When the elementary step Ni(CH2CHCH2)2* → Ni(CH2CHCH2)* + CH2CHCH2* on NiAl(110) (Al/Ni termination) precovered with 10.7 H per nm² (cell cross-section 0.94 nm^2) is calculated with harmonic transition-state theory on rev-vdW-DF2 (remark: this method missed its lab check on clean surfaces' barriers; the layer rearranges into a higher form than its reference, and a lower one may exist; may be too fast, as any rise to the separated fragments isn't counted), the log10(kf/s⁻¹) at 200 °C is 12.3, the log10(kf/s⁻¹) at 300 °C is 12.4, the log10(kf/s⁻¹) at 400 °C is 12.5 and the log10 of the probability of reaction per impinging gas molecule at 300 °C, provided the layer does not block it is 0.0. When the Ge_2O≡Ge• dangling bond with added SH, near the HfO2/Ge(001) interface (d = 0.3 Å into Ge, interface 2: lower Ge(001)/HfO2) is calculated with hybrid DFT (HSE06) (remark: one site in one model; the site was built around H, so may be tight; a lower structure may be missing; not checked against measurements), the SH binding energy (positive = bound) vs. the free radical, charge state +1 before and after is 1.23 eV. When Si(CH3)(OH)2–OSiH3 + HF2⁻(aq) (Si–O cleavage, low-k SiCOH cluster model) (6 added explicit waters, c(etchant) = 1 mol/L, along the associative path) is calculated with ωB97M-V/SMD//B3LYP-D4 (remark: this method missed its lab check), the electronic energy ΔE of the prereaction complex referenced to the free reactants is -35.9 kJ mol⁻¹, the electronic energy of the first transition state (Si-F bond formation) relative to the separated reactants is 2.3 kJ mol⁻¹, the electronic energy change on forming the intermediate adduct from the isolated reactants is -17.5 kJ mol⁻¹, the relative electronic energy of transition state 2 (Si-O scission and H transfer, separated reactants as zero) is 0.0 kJ mol⁻¹ and the relative electronic energy of the product complex (separated reactants set to zero) is -44.6 kJ mol⁻¹. When the reaction O-H* + (O)2TaCl3* → (O)3TaCl2* + HCl (later ligand exchange; following O-H* + TaCl5 → O-TaCl4* + HCl and then O-H* + O-TaCl4* → (O)2TaCl3* + HCl; the grafted Ta is bonded to two O and one OH of the surface) on hydroxylated α-Al2O3(0001), with 15.3 bridging OH per nm² (1.37 nm² cell) is calculated with RPBE//r2SCAN+rVV10 (remark: r2SCAN+rVV10 missed its lab check on barriers), the energy barrier is 0.82 eV, the reverse barrier from an intermediate is 0.14 eV and the maximum rise in energy from any state to a later one on the full reaction and desorption profile is 0.82 eV.